GGA-PBEsol predicts that ordered Mo0.5W0.5O3 in P4mm (remark: doubtful: the cell and its end members may not have kept one structure) has a mixing energy relative to WO3 and MoO3 in the P4/nmm structure of 3.287 meV per atom.